Computed values

At the DFT (r2SCAN) level, CePd2Sn2 (P21/m) (remark: the magnetic order is undecided) shows a max. atomic moment of 1.03 μB, a magnetization of 0.11 T, an absolute value of the spin polarization at E_F of 11 % and an energy advantage of parallel spin alignment over the best alternative arrangement of 1 meV per magnetic atom. According to DFT (r2SCAN), EuPm₂ (I4/mmm) has an elongation of the Wulff shape of 1, a flatness of the equilibrium crystal habit of 1.13, an area fraction of the dominant facet family in the Wulff shape of 38 %, a weighted surface energy of the Wulff shape of 0.77 J/m2, a 5 nm particle formation energy of 0.236 eV/atom and a Wulff crystal sphericity of 0.94. At the DFT (r2SCAN) level, the (105) Rh₄La₃Ge₄ surface (Immm) shows a surface energy of 1.20 J/m2. At the DFT (r2SCAN) level, CuYSrS₃ (Pnma) shows an E_form of -1.96 eV/atom. According to r2SCAN+rVV10, BiIn₁₆As₁₅ (I-43m) (remark: without spin-orbit coupling) has a theoretical bandgap energy of 0.00 eV. According to DFT (r2SCAN), the (100) Sc₂SrS₄ surface (Pnma) has a surface energy of 0.67 J/m2. At the r2SCAN+rVV10 level, Ca₂Sr₂P₃ (C2/m) shows an E_form of -1.27 eV/atom. According to DD-RSH-CAM with spin-orbit coupling, MgTl₆Cl₈ (Fm-3m) has a theoretical bandgap energy of 4.13 eV. At the r2SCAN+rVV10 level, IrMnO₄ (Cmmm) shows a net spin moment of 0.35 μB/atom. At the hybrid DFT (HSE06) level, KZnAs (P63/mmc) shows a theoretical smallest direct gap of 1.24 eV and a theoretical band gap with SOC of 1.14 eV. At the r2SCAN+rVV10 level, TaTe₄ (P4/ncc) shows a bulk modulus B_0 of 43 GPa. At the hybrid DFT (HSE06) level, CdSr₂As₂ (Cmc2₁) shows a theoretical bandgap energy of 1.19 eV.